Simulation summary

1. intermetallic Ba2MgAg3Ga4 in P-4m2, tetragonal: DFT-r2SCAN Ba 5p PDOS per atom integrated over occupied states 6.0, Ba 5p-band center vs. E_F (occupied states) -13.51 eV, Ag 4d PDOS per atom integrated over occupied states 9.8, Ag 4d-band center vs. E_F (occupied states) -5.02 eV, Ga 4s PDOS per atom integrated over occupied states 1.5, Ga 4s-band center vs. E_F (occupied states) -5.91 eV
2. ZnSbBO5 in C2/c, monoclinic: DFT-r2SCAN Zn 3d PDOS per atom integrated over occupied states 9.9, occupied Zn 3d band centre relative to the VBM -4.66 eV, Sb 5s PDOS per atom integrated over occupied states 0.7, occupied Sb 5s band centre relative to the VBM -9.04 eV, Sb 5p PDOS per atom integrated over occupied states 1.1, occupied Sb 5p band centre relative to the VBM -5.69 eV